Relaxed structures from a DFT study of H2O2 adsorbed on hydroxylated monoclinic HfO2(001), with 7.6 bridging OH per nm²

They can include metastable forms and reference structures, such as a clean host or a free molecule. Learned potentials proposed many of the starting structures, and made any amorphous part.

A slab (H18Hf32O74), relaxed in r2SCAN+rVV10 with the first 36 atoms held:
124
Lattice="10.179 0 0 0 10.3684 0 0 0 28" pbc="T T F"
H 3.292 1.962 5
H 8.381 1.962 5.001
H 3.289 7.146 5
H 8.379 7.145 5
O 3.831 1.323 5.473
O 8.92 1.323 5.473
O 3.829 6.508 5.472
O 8.919 6.507 5.472
H 0.565 0.193 5.641
H 5.654 0.192 5.641
H 0.564 5.377 5.64
H 5.653 5.374 5.643
O 4.339 3.885 5.775
O 9.429 3.885 5.775
O 4.34 9.069 5.774
O 9.429 9.069 5.774
O 1.188 0.791 6.1
O 6.277 0.791 6.099
O 1.187 5.975 6.099
O 6.276 5.973 6.1
Hf 2.993 4.966 6.691
Hf 8.083 4.966 6.691
Hf 2.994 10.15 6.691
Hf 8.083 10.15 6.691
Hf 5.069 2.405 6.925
Hf 10.159 2.406 6.925
Hf 5.069 7.59 6.924
Hf 10.158 7.59 6.924
O 1.733 3.438 7.218
O 6.823 3.437 7.218
O 1.733 8.621 7.218
O 6.823 8.621 7.218
O 3.591 1.225 8.029
O 8.681 1.225 8.029
O 3.591 6.409 8.028
O 8.681 6.409 8.028
O 4.035 3.888 8.315
O 9.122 3.886 8.316
O 4.034 9.07 8.311
O 9.123 9.069 8.31
O 0.819 1.64 8.825
O 5.905 1.643 8.834
O 0.817 6.823 8.83
O 5.905 6.826 8.836
Hf 2.462 2.771 9.201
Hf 7.549 2.774 9.207
Hf 2.463 7.952 9.201
Hf 7.553 7.956 9.203
Hf 4.699 0.217 9.652
Hf 9.788 0.22 9.65
Hf 4.705 5.4 9.662
Hf 9.789 5.403 9.655
O 1.296 4.256 9.948
O 1.294 9.437 9.943
O 6.384 9.44 9.947
O 6.389 4.258 9.959
O 3.134 1.328 10.59
O 8.217 1.328 10.598
O 3.132 6.51 10.606
O 8.219 6.512 10.603
O 3.624 3.84 10.882
O 8.712 3.845 10.89
O 3.619 9.021 10.875
O 8.711 9.026 10.873
O 0.373 0.921 11.506
O 5.453 0.905 11.529
O 0.372 6.1 11.521
O 5.455 6.087 11.543
Hf 2.051 4.945 11.821
Hf 7.157 4.952 11.842
Hf 2.055 10.138 11.807
Hf 7.142 10.13 11.818
Hf 4.303 2.405 12.269
Hf 9.371 2.392 12.276
Hf 4.278 7.576 12.276
Hf 9.374 7.578 12.272
O 0.858 3.509 12.622
O 5.965 3.509 12.632
O 0.844 8.72 12.633
O 5.932 8.695 12.627
O 2.733 1.275 13.154
O 7.79 1.281 13.171
O 2.688 6.462 13.192
O 7.805 6.471 13.189
O 3.178 3.944 13.445
O 3.164 9.13 13.435
O 8.249 9.127 13.43
O 8.279 3.95 13.482
O 10.124 1.676 14.208
O 10.105 6.931 14.233
O 5.011 1.764 14.272
O 4.967 6.945 14.273
Hf 1.684 2.732 14.511
Hf 6.748 7.939 14.537
Hf 1.666 7.977 14.528
Hf 6.77 2.781 14.557
Hf 3.76 0.218 14.781
Hf 8.829 0.205 14.779
Hf 3.711 5.4 14.804
Hf 8.85 5.423 14.86
O 0.415 4.225 15.296
O 5.53 4.411 15.323
O 5.58 9.587 15.344
O 0.469 9.564 15.365
O 2.417 1.294 15.709
O 7.512 1.304 15.72
H 6.158 5.061 15.716
O 7.38 6.444 15.715
O 2.401 6.535 15.771
H 1.091 10.166 15.82
H 6.199 10.189 15.804
O 2.864 3.87 16.017
O 8.021 9 15.982
O 2.923 9.057 15.992
O 7.95 3.868 16.061
H 0.778 4.5 16.162
H 8.502 3.182 16.448
H 3.461 8.396 16.434
H 8.617 8.38 16.412
H 3.407 3.225 16.479
H 1.434 6.125 16.897
O 9.685 6.25 16.923
O 0.729 5.704 17.517
H 9.028 6.034 17.603
